DFT results

Crystal; System; Theory; Remark; Result
gas-phase reaction SnH3(NiPr2) → SnH3(NHiPr) + propene; -; CCSD(T)//PBE0-D3(BJ); not checked against measurements; single-step barrier height in enthalpy at 298 K 254.6 kJ/mol
gas-phase reaction Al(tBu)Cl2 → AlHCl2 + Me2C=CH2; -; ωB97M(2)//PBE0-D3(BJ); the same calculation in ωB97M-V missed its lab check; single-step barrier height in enthalpy at 298 K 156.3 kJ/mol
the gas-phase reaction CH2CCHC(CH2)OH → CH2CCHCCH + H2O; -; ωB97M(2)//PBE0-D3(BJ); the same calculation in ωB97M-V missed its lab check on main-group barriers; activation enthalpy of an individual reaction step at 298 K 294.6 kJ/mol
gas-phase reaction ZrF4 + H2O → ZrF3(OH) + HF; -; CCSD(T)//PBE0-D3(BJ); "not checked against measurements; the saddle lies below the separated products; the barrier from the reactants' complex may be much higher"; apparent enthalpy barrier of the single step at 298 K, relative to infinitely separated reactants 4.0 kJ/mol
gas-phase ligand-exchange reaction Al(C2H5)3 + SiH2Cl2 → Al(C2H5)2Cl + SiH2ClCH2CH3; -; ωB97M-V//ωB97X-D3(BJ); not checked against measurements; enthalpy of the singlet transition state relative to the separated reactants at 298 K 42.0 kJ/mol
gas-phase reaction AlHBr2 → AlBr + HBr; -; r2SCAN+rVV10//PBE0-D3(BJ); the same calculation in ωB97M-V missed its lab check on main-group barriers; activation enthalpy of an individual reaction step at 298 K 250.2 kJ/mol
gas-phase reaction AlMe2Cl + H2O → AlMe2(OH) + HCl; -; CCSD(T)//ωB97M-V; "not checked against measurements; the saddle lies below the separated products; the reactants first form a complex; the barrier from the reactants' complex may be much higher"; apparent enthalpy barrier of the single step at 298 K, relative to infinitely separated reactants 1.0 kJ/mol
the gas-phase reaction SiHMe(OEt)2 + NH3 → SiH(NH2)(OEt)2 + CH4; -; ωB97M(2)//PBE0-D3(BJ); "not checked against measurements; the barrier from the reactants' complex may be much higher"; apparent enthalpy barrier of the single step at 298 K, relative to infinitely separated reactants 201.1 kJ/mol
gas-phase reaction ZnCl(NEtMe) → ZnCl(NHMe) + C2H4; -; ωB97M-V//PBE0-D3(BJ); not checked against measurements; "single-step barrier height in enthalpy at 298 K 275.1 kJ/mol; one-step free-energy barrier, ΔG‡, at T = 298 K and p = 1 bar 277 kJ/mol; one-step free-energy barrier, ΔG‡, at T = 500 K and p = 1 bar 277 kJ/mol; one-step free-energy barrier, ΔG‡, at T = 700 K and p = 1 bar 277 kJ/mol"
gas-phase reaction Al(N(CH3)2)2(iPr-amd) → Al(CH3CH(CH3)NC(CH2)NCH(CH3)CH3)(N(CH3)2) + HN(CH3)2; iPr-amd: N,N'-diisopropylacetamidinate; ωB97M(2)//PBE0-D3(BJ); "the same calculation in ωB97M-V missed its lab check on main-group barriers; the saddle lies below the separated products"; activation enthalpy of an individual reaction step at 298 K 170.8 kJ/mol
gas-phase reaction In(acac)3 + HF → InF(acac)2 + Hacac; acac: acetylacetonato; PBE0-D3(BJ); "not checked against measurements; the saddle lies below the separated products; the barrier from the reactants' complex may be much higher"; "apparent enthalpy barrier of the single step at 298 K, relative to infinitely separated reactants 9.6 kJ/mol; activation entropy at 298 K and 1 bar for a single step, relative to separated reactants -150 J/(mol K)"
the gas-phase reaction Rh(acac)3 → Rh(acac)2(CH3) + CH3C(O)CHCO; acac: acetylacetonate; rev-vdW-DF2//PBE0-D3(BJ); "the same calculation in ωB97M-V missed its lab check on main-group barriers; a bond opens before this saddle, over an unknown barrier"; activation enthalpy of an individual reaction step at 298 K 212.7 kJ/mol
the gas-phase reaction AsH2(NiPr2) → AsH3 + iPrN=CMe2; -; ωB97M(2)//PBE0-D3(BJ); not checked against measurements; single-step barrier height in enthalpy at 298 K 255.5 kJ/mol
the gas-phase reaction WCl5 + SiH3NHSiH3 → W(N(SiH3)2)Cl4 + HCl; "second reactant: a molecular model of an imide bridge; surface modeled: silicon nitride"; ωB97M-V//ωB97X-D3(BJ) (ωB97X-V for some structures); "not checked against measurements; strong spin-orbit coupling is left out"; enthalpy of activation at 298 K (doublet pathway, from separated reactants) 22.0 kJ/mol
gas-phase ligand-exchange reaction MoF6 + Al(CH3)3 → Mo(CH3)F5 + Al(CH3)2F; -; r2SCAN-D4//ωB97X-D3(BJ); not checked against measurements; enthalpy of the singlet transition state relative to the separated reactants at 298 K -12.1 kJ/mol
the gas-phase oxidative addition Rh(EtCp) + NH3 → RhH(EtCp)(NH2); -; ωB97M-V//ωB97X-D3(BJ); this method missed its lab check on activation energies; H(TS) − H(separated reactants) at 298 K on the triplet (S = 1) surface 24.4 kJ/mol
gas-phase reaction AsH2(NiPr2) → AsH + HNiPr2; -; r2SCAN-D4//PBE0-D3(BJ); "not checked against measurements; the products need a change of spin"; single-step barrier height in enthalpy at 298 K 156.2 kJ/mol
gas-phase reaction Zr(N(CH3)2)4 + cyclo[NHSiH2NHSiH2] → Zr(cyclo[NSiH2NHSiH2])(N(CH3)2)3 + HN(CH3)2; "second reactant: a molecular model of a silazane ring of two Si; surface modeled: silicon nitride"; PBE0-D3(BJ)//ωB97X-D3(BJ); "not checked against measurements; a structure keeps a stray imaginary mode"; enthalpy of the singlet transition state relative to the separated reactants at 298 K -15.9 kJ/mol
gas-phase reaction Te(NEtMe)2 + NH3 → Te(NH2)(NEtMe) + HNEtMe; -; CCSD(T)//PBE0-D3(BJ); "not checked against measurements; the barrier from the reactants' complex may be much higher"; apparent enthalpy barrier of the single step at 298 K, relative to infinitely separated reactants 75.3 kJ/mol
gas-phase reaction BF3 + HCl → BClF2 + HF; -; ωB97M-V//ωB97X-D3(BJ); this method missed its lab check on activation energies; enthalpy of the singlet transition state relative to the separated reactants at 298 K 108.2 kJ/mol
the gas-phase reaction Zn(nBu)Cl → ZnHCl + C4H8; C4H8: 1-butene; ωB97M(2)//PBE0-D3(BJ); not checked against measurements; single-step barrier height in enthalpy at 298 K 202.2 kJ/mol
gas-phase reaction SbH2(NEt2) → SbH3 + EtN=CHMe; -; ωB97M(2)//PBE0-D3(BJ); not checked against measurements; single-step barrier height in enthalpy at 298 K 265.5 kJ/mol
the gas-phase addition MoO2I2 + CH3OH → MoO(CH3O)(OH)I2; -; r2SCAN-D4//ωB97X-D3(BJ); not checked against measurements; enthalpy of the singlet transition state relative to the separated reactants at 298 K 50.4 kJ/mol
gas-phase reaction MoO(OtBu)4 → MoO(OH)(OtBu)3 + Me2C=CH2; -; ωB97M(2)//PBE0-D3(BJ); not checked against measurements; single-step barrier height in enthalpy at 298 K 186.9 kJ/mol